According to G0W0@ωB97X-D3(BJ)//ωB97X-D3(BJ), gaseous SiH(NH2) (name: amidohydridosilicon) (remark: not checked against measurements) has a binding energy of the occupied level numbered 6 from the HOMO, degenerate sets counted once of 27.3 eV.